DFT results

A15 Nb₃Sn by HSE => density of states within about 0.2 eV of the Fermi level 1.181 states/eV per atom
RbPtF₆ [R-3m] by optB88-vdW (remark: doubtful: the cell's symmetry or starting geometry may have kept it from a lower structure) => density of states within about 0.2 eV of the Fermi level 1.440 states/eV per atom
Mo4GaC2As [P-6m2], on the lattice of V4GaC2As by LDA => density of states within about 0.2 eV of the Fermi level 0.537 states/eV per atom
W₃Cu₂ [I4/mmm] by mBEEF => density of states within about 0.2 eV of the Fermi level 0.660 states/eV per atom
TaN [P-62m] by WC => density of states within about 0.2 eV of the Fermi level 0.099 states/eV per atom
La₂CoGe [R3m] by BEEF-vdW => density of states within about 0.2 eV of the Fermi level 1.150 states/eV per atom, mean Fermi velocity 1.872 10⁵ m/s
MgY₂Rh₂ [Immm] by N12-SX => density of states within about 0.2 eV of the Fermi level 0.394 states/eV per atom
ordered Ba₂Sb₀.₅As₀.₅ [P4/mmm], on the lattice of Sr4SbAs by GGA-PBEsol => density of states within about 0.2 eV of the Fermi level 0.721 states/eV per atom, Drude plasma energy (mean over directions) 2.364 eV, Drude plasma energy (in the basal plane) 2.387 eV, Drude plasma energy (along c) 2.317 eV, resistivity times mean free path, ρλ (mean over directions) 31.81 10⁻¹⁶ Ω m², resistivity times mean free path, ρλ (in the basal plane) 29.69 10⁻¹⁶ Ω m²
HfNbN₂ [P-3m1], on the lattice of HfZrN2 by GGA-PBEsol => density of states within about 0.2 eV of the Fermi level 0.257 states/eV per atom
RbLiZnF₆ [P312] by HSE03 => density of states within about 0.2 eV of the Fermi level 0.990 states/eV per atom
W₅Nb₃ [P-4m2], on the lattice of W5Mo3 by HISS (remark: doubtful) => density of states within about 0.2 eV of the Fermi level 0.656 states/eV per atom
Hf₂CS [R-3m], on the lattice of Hf2CSe by GGA-PBEsol => density of states within about 0.2 eV of the Fermi level 0.347 states/eV per atom, mean Fermi velocity 3.924 10⁵ m/s, Drude plasma energy (mean over directions) 3.260 eV, Drude plasma energy (in the basal plane) 3.912 eV, resistivity times mean free path, ρλ (in the basal plane) 14.15 10⁻¹⁶ Ω m²